Formula & Symmetry & Theory & Result \\
\hline
palladium silver gold antimonide Pd$_2$AgAuSb$_8$ & No. 139 & SevenNet-l3i5 (machine-learned potential) & highest Gamma-point phonon wavenumber of the calculated cell 111.7 cm⁻¹; energy of mixing ΔE$_{mix}$ (reference states: PdAuSb$_4$ and PdAgSb$_4$, both in space group P4/mmm) 2.379 meV per atom \\
Ti4Ag5Au & Amm2 & MACE-MPA-0 (machine-learned potential) & highest Gamma-point phonon wavenumber of the calculated cell 221.9 cm⁻¹ \\
Ru$_6$Ta$_5$MoNi$_4$ intermetallic & No. 42 & MACE-MPA-0 (machine-learned potential) & highest Gamma-point phonon wavenumber of the calculated cell 197.7 cm⁻¹; energy of mixing ΔE$_{mix}$ (reference states: Ru$_3$Mo$_3$Ni$_2$ and Ru$_3$Ta$_3$Ni$_2$, both in space group P4mm) -19.21 meV per atom \\
Rb$_2$TiBr$_4$Cl$_2$ & No. 139 & PBEsol & highest Gamma-point phonon wavenumber of the calculated cell 344.6 cm⁻¹; energy of mixing ΔE$_{mix}$ (reference states: Rb$_2$TiBr$_6$ and Rb$_2$TiCl$_6$, both in space group Fm$\bar{3}$m) 2.016 meV per atom \\
BaSrMgHgN & No. 47 & PET-OMat-S (machine-learned potential) & highest Gamma-point phonon wavenumber of the calculated cell 523.3 cm⁻¹ \\
Y$_3$In$_3$Se$_2$S$_4$ & No. 1 & PET-OMat-S (machine-learned potential) & highest Gamma-point phonon wavenumber of the calculated cell 251.3 cm⁻¹; Poisson's ratio (Hill) 0.232; polycrystalline longitudinal sound velocity 2.796 km/s; transverse sound velocity v$_t$ of the polycrystalline aggregate 1.652 km/s; Debye temperature from elastic wave velocities 179.9 K \\
Ag5Au3Al6 & Amm2 & SevenNet-0 (machine-learned potential) & highest Gamma-point phonon wavenumber of the calculated cell 276.2 cm⁻¹ \\
Zr$_2$Nb$_2$Ta$_4$Si$_3$Ge & No. 107 & MACE-MPA-0 (machine-learned potential) & highest Gamma-point phonon wavenumber of the calculated cell 374.9 cm⁻¹; energy of mixing ΔE$_{mix}$ (reference states: ZrNbTa$_2$Ge$_2$ and ZrNbTa$_2$Si$_2$, both in space group P4mm) -9.745 meV per atom \\
barium lead copper telluride Ba$_3$PbCu$_4$Te$_8$ & No. 107 & MACE-MPA-0 (machine-learned potential) & highest Gamma-point phonon wavenumber of the calculated cell 161.3 cm⁻¹ \\
CsRbNa$_2$Zn$_2$S$_4$ & No. 5 & PET-OMAD-S (machine-learned potential) & highest Gamma-point phonon wavenumber of the calculated cell 319.8 cm⁻¹; energy of mixing ΔE$_{mix}$ (reference states: CsNaZnS$_2$ and RbNaZnS$_2$, both in space group C2/c) 1.856 meV per atom \\
CaSnSeS & No. 119 & PBEsol & highest Gamma-point phonon wavenumber of the calculated cell 234.8 cm⁻¹; energy of mixing ΔE$_{mix}$ (reference states: CaSnS$_2$ and CaSnSe$_2$, both in space group P4/mmm) 9.108 meV per atom \\
ZrTiV2Mo4N8 & C2/m & PET-OMat-S (machine-learned potential) & highest Gamma-point phonon wavenumber of the calculated cell 602.9 cm⁻¹; energy of mixing ΔE$_{mix}$ (reference states: ZrVMo$_2$N$_4$ and TiVMo$_2$N$_4$, both in space group P2/m) 3.484 meV per atom \\
Rb$_2$Cs$_2$Au$_8$AsP$_3$ & No. 21 & PET-OMAD-S (machine-learned potential) & highest Gamma-point phonon wavenumber of the calculated cell 452.1 cm⁻¹; energy of mixing ΔE$_{mix}$ (reference states: RbCsAu$_4$P$_2$ and RbCsAu$_4$As$_2$, both in space group I$\bar{4}$m2) 2.889 meV per atom \\
RaPtBr$_3$Cl$_3$ & No. 8 & PET-MAD-S 1.6 (machine-learned potential) & highest Gamma-point phonon wavenumber of the calculated cell 287.6 cm⁻¹; energy of mixing ΔE$_{mix}$ (reference states: RaPtCl$_6$ and RaPtBr$_6$, both in space group R$\bar{3}$m) 8.844 meV per atom \\
PdNiPtSi2 & Pmc21 & PET-OMat-S (machine-learned potential) & highest Gamma-point phonon wavenumber of the calculated cell 408.7 cm⁻¹; energy of mixing ΔE$_{mix}$ (reference states: PdNi$_2$Si$_2$ and PdPt$_2$Si$_2$, both in space group P4/mbm) 20.08 meV per atom \\
Cu$_2$Bi$_2$HfO$_4$SeS & No. 63 & SevenNet-l3i5 (machine-learned potential) & highest Gamma-point phonon wavenumber of the calculated cell 597.1 cm⁻¹ \\